DFT results

| compound | space group | system | functional | remark | bulk modulus K [GPa] | experiment |
|---|---|---|---|---|---|---|
| In₄NPSb₂ | P3m1 | - | PET-MAD-S 1.6 (machine-learned potential) | - | 57 | - |
| NaCdI₃ | R3̄ | - | DFT (PBEsol) | - | 19 | - |
| VRu2Zn | Fm-3m | - | HSEsol | - | 276 | - |
| YZnIn | P63/mmc | - | PET-MAD-S 1.6 (machine-learned potential) | - | 66 | - |
| Sn₂BiSbTe₅ | P1 | P1 order with 67% unlike pairs | PET-OMat-S (machine-learned potential) | - | 25 | - |
| Ca₄N₂HBr | R3̄m | - | DFT (r2SCAN) | - | 57 | - |
| Ba₂HfSe₄ | I4/mmm | - | PET-MAD-S 1.6 (machine-learned potential) | - | 48 | - |
| LiYbSe2 | R-3m | on the lattice of LiYbS2 | BEEF-vdW | - | 80 | - |
| Mn₂IrCo₂PtAl₂ | Imma | - | SevenNet-l3i5 (machine-learned potential) | - | 193 | - |
| Tl₂MnGeTe₄ | I4̄2m | - | MACE-MPA-0 (machine-learned potential) | - | 21 | - |
| MgPbHg6Se8 | Pm | - | PET-OMat-S (machine-learned potential) | - | 39 | - |
| PbGeSi₄N₈ | I4̄ | - | BEEF-vdW | - | 199 | - |
| hafnium oxide | Pca2₁ | - | DFT (PBEsol) | - | 230 | HfO2 (PbCl2 type, Pnma): bulk modulus 340 GPa |
| ZrV₂S | Cmcm | on the lattice of ZrTi2S | hybrid DFT (HSE06) | - | 110 | - |
| MoTiCSi | R3m | - | PET-MAD-S 1.6 (machine-learned potential) | - | 180 | - |
| Ag₈Zr | I4/mmm | - | hybrid DFT (HSE06) | - | 92 | - |
| InRu₂P | Cmcm | - | MACE-MPA-0 (machine-learned potential) | doubtful: it relaxed to a cell whose proportions differ from the given one's by over 8% | 134 | - |
| Pt₂ZnIn₂ | P3̄m1 | at 8 GPa | DFT (PBEsol) | - | 178 | - |
| ZnLi₂SiTe₄ | I4̄2m | - | DFT (PBEsol) | - | 32 | - |
| WPtS₃Se | P3m1 | - | r2SCAN+rVV10 | - | 48 | - |
| W2Ag | Fmmm | - | EAM (force field) | - | 203 | - |
| CuAl₃P₂S₂ | P4̄m2 | - | PBEsol+U+SOC | - | 85 | - |
| AuZn₅ | P2₁/m | - | PET-OMat-S (machine-learned potential) | - | 66 | - |
| ZrSc2Ti3Sn3 | Amm2 | - | DFT (PBEsol) | - | 101 | - |
| MoFeIrGe | F4̄3m | - | DFT (r2SCAN) | not the ground state | 237 | - |
| Ag₂Sn | Cmcm | - | PET-OMAD-S (machine-learned potential) | - | 82 | - |
| UAgP2 | I4/mmm | - | DFT (PBEsol) | - | 117 | - |
| UV₂O₆ | C2/m | - | MACE-MPA-0 (machine-learned potential) | - | 153 | - |
| Cu2MoTe4 | I-42m | - | r2SCAN+rVV10 | - | 25 | - |
| Ga₅In₂P₄Sb₃ | R3m | - | MACE-MPA-0 (machine-learned potential) | - | 52 | - |
| Y₃Ru₂Au | P4/mmm | - | PET-OMat-S (machine-learned potential) | - | 98 | - |
| Fe₃Se₃S | R3̄m | - | DFT (PBEsol) | doubtful | 82 | - |